Crystal, Space group, Case, Theory, Result
Al3B2P3As2, "R3m, rhombohedral", -, HSEsol, calculated energy gap 0.97 eV
W-Ir-Ni compound W2IrNi, "Pmm2, orthorhombic", +1.5% [100] uniaxial strain, DFT (r2SCAN), longest W–X distance (X = first-shell neighbor) 2.813 Å; average strain perpendicular to the loading direction -0.381 %